Calculated properties

transition-state theory on r²SCAN+rVV10 gives methoxo(methyl)bis(methylcyclopentadienyl)hafnium adsorbed on amorphous MoO₃ with 4.1 × 10¹⁴ OH/cm² (model of Mo native oxide) (1.46 nm² cell, gas at 10 Pa) (remark: not checked against measurements; a lower, reacted state exists; an electron probably moves on adsorption; one patch of a glass that a learned potential made) a common logarithm of the fraction of sites occupied by the intact molecule at equilibrium at 250 °C, disregarding reactions of -5.6.
HSE06 (relaxed in HSE06) predicts that H_i in a-Ga₂O₃ (remark: a learned potential made the glass; not checked against measurements; leaves out levels buried in the valence band; some of its traps are shallow in r2SCAN, and may ionise in a larger cell) has a standard deviation over sites of the filled Kohn-Sham defect level (charge -1, as a hydroxyl beside two trapped electrons) of 0.43 eV.
DFT-PBEsol predicts that the band of the Si-O stretch of OH bonded to Si (mixed with the motion of the slab's own bonds; 3 modes per cell) at the reacting site before the step O-H* + Si(nPr)(OMe)3 → O-Si(nPr)(OMe)2* + MeOH on amorphous SiO₂ with a surface OH density of 4.1 nm⁻² (1.5 nm² cell) (remark: one small patch, and a learned potential made the glass) has a ⟨d⟩ of the stretching bonds of 1.638 angstrom.
ωB97M-V//ωB97X-D3(BJ) gives the PtCl(CO)₂ + HCl abstraction channel of the gas-phase H + PtCl₂(CO)₂ reaction (remark: this method missed its lab check on activation energies; strong spin-orbit coupling is left out) a doublet TS enthalpy relative to isolated reactants (T = 298 K) of -50.0 kJ/mol.
DD-PBE0 gives the Cl_O defect in a-In-Zn-O (In/Zn = 5/1) (at an O site originally bonded to In at 2.04 Å, In at 2.07 Å, In at 2.11 Å, Fermi level at the conduction band minimum, against ½Cl2 and ½O2) (remark: a learned potential made the glass; not checked against measurements; one site in one model) a charged-state formation energy (q = +1) of 1.29 eV and a charged-state formation energy (q = -1) of 4.26 eV.
PBEsol ΔSCF on r²SCAN+rVV10 geometries predicts that a Cl atom (bonded to Mo) of intact adsorbed MoCl5 on bare Mo(110) (coverage 0.89 per nm²) (remark: not checked against measurements; may be in another magnetic state; at best metastable, as a reacted form is lower; a charge-transfer final state, so the main line may lie higher) has a BE(Cl 2p3/2) + Φ(adsorbate-free surface) − BE(Cl 2p3/2, Cl bonded to H in HCl gas) of -5.51 eV.
HSE06 (partly with r²SCAN force constants) + T-matrix and Boltzmann transport gives a lanthanum-for-silicon substitution (LaSi) in β-Si₃N₄ (charge -1, La relaxed off the site, like an interstitial beside a vacancy, no free-carrier scattering, 1e20 defects/cm³) (remark: the same calculation in r2SCAN missed its lab check on dopants that give free carriers; the defect's scattering is probably a little low; this method makes the pure crystal's conductivity far too high) a κL (⊥ c, 300 K) of 45.5 W/mK and a lattice thermal conductivity along the c axis at 300 K of 73.6 W/mK.
rev-vdW-DF2//r²SCAN+rVV10 gives the reaction Ge2H6(g) → GeH3* + GeH3* (dissociative adsorption; GeH3 goes to the Si atom and GeH3 to the Sn atom) at the two atoms of one dimer (bare Si and bare Sn) on otherwise H-covered Si(001)-2×1 (2.36 nm² cell) (remark: not checked against measurements) an E_ads before reaction (negative = bound) of -0.59 eV and a reaction energy with the separated reactants as the zero of energy, to the product of -1.92 eV.
RPBE gives the Ti vacancy on Al/Ti-terminated Cmmm Al2Ti(010) (ideal cut, lowest-energy termination, with the a axis shorter than b) (remark: not checked against measurements; uses lower magnetic states in which it wasn't relaxed) an effective formation energy for the stoichiometric composition of the bulk at 300 °C, relative to that bulk of 0.31 eV.
HSE06 ΔSCF on r²SCAN+rVV10 geometries predicts that a Cl atom (in Cl2HSi; bonded to Si; accepting an H bond from O; one of 2 alike) of the adsorbed product of the step O-H* + SiHCl3 → O-SiHCl2* + HCl on α-Al₂O₃ (0001) (hydroxylated, bridging OH: 15.3 nm⁻²) (coverage 0.73 per nm²) (remark: its lab check passed, but had no case like this; the product may have lower forms) has a Cl 2p3/2 core-electron binding energy (CEBE) from the adsorbate-free substrate's vacuum level on a scale anchored to one measured line of 204.07 eV.
harmonic transition-state theory on optB88-vdW//rev-vdW-DF2 gives the decomposition of adsorbed SiCl₃N(C(CH₃)(NCH(CH₃)₂))(CH(CH₃)₂) to adsorbed N,N'-diisopropylacetamidinate and adsorbed SiCl₃ on the silicon-terminated (111) surface of NiSi₂ (iPr-amd: N,N'-diisopropylacetamidinate) (remark: the same calculation in rev-vdW-DF2 missed its lab check on barriers; a lower, chelated state may have been missed; the saddle is mainly another motion than the bond's breaking) a log10(k1/s⁻¹), forward step, T = 200 °C of 2.4, a log10(k1/s⁻¹), forward step, T = 300 °C of 3.8 and a log10(k1/s⁻¹), forward step, T = 400 °C of 4.9.
r²SCAN+rVV10//rev-vdW-DF2 predicts that the reaction Ru(CH2CHCH2)2(cod)(g) + 6 HCHO(g) → Ru(s) + 7 C2H2(g) + 6 CO(g) + 10 H2(g) (cod: 1,5-cyclooctadiene) (remark: this method missed its lab check, putting depositions too far uphill) has a reaction energy (electronic) of 20.89 eV, a Gibbs reaction energy at 200 °C, all gases at 1 bar each of 7.16 eV, a Gibbs reaction energy at 300 °C, all gases at 1 bar each of 4.82 eV and a Gibbs reaction energy at 400 °C, all gases at 1 bar each of 2.45 eV.
ωB97X-D3(BJ) predicts that the gas-phase oxidative addition Pt(CH3)2(cod) + H2O → PtH(CH3)2(cod)(OH) (cod: 1,5-cyclooctadiene) (remark: the path may end in a higher isomer of the product) has a Hirshfeld (stockholder) charge of platinum in the product of 0.50 e.
B2GP-PLYP-D3(BJ)//ωB97X-D3(BJ) predicts that the gas-phase dissociative electron attachment e⁻ + HNO → NO⁻ + H (remark: not checked against measurements) has a 0 K thermochemical threshold energy of 1.78 eV.
r²SCAN+rVV10 gives AlN (wurtzite), Ca content 4.17% and V content 2.08% of cation sites (stress-free, one quasi-random Al45Ca2VN48 cell) (remark: the same calculation in HSE06 missed its lab check) a computed band gap (counting any defect levels) of 1.5 eV.
LAK on r²SCAN geometries predicts that an O atom (bonded to 2 In and 2 Zn; to 3 In and 1 Zn without the defect; 1.59 Å from the defect) at an O vacancy holding one H (charge +1; as H on metal; the missing O was bonded to 3 In and 1 Zn; nearest metals Zn at 1.6 Å, In at 2.1 Å, In at 2.6 Å, Zn at 3.0 Å and In at 3.0 Å) in amorphous In-Ga-Zn oxide (In:Ga:Zn = 5:1:3) (remark: such values missed their lab check; a learned potential made the glass) has a ¹⁷O C_Q of 3.78 MHz.